| crystal | case | functional | remark | non-local van der Waals contribution to the adsorption energy [eV] |
|---|---|---|---|---|
| hexafluorobutadiene adsorbed on bare rutile SnO2(110) | associative (non-dissociative) adsorption at 0.78 nm⁻² | r2SCAN+rVV10 | electrons probably enter the slab's conduction band, so it's sensitive to the cell and method; a lower structure may have been missed | -0.50 |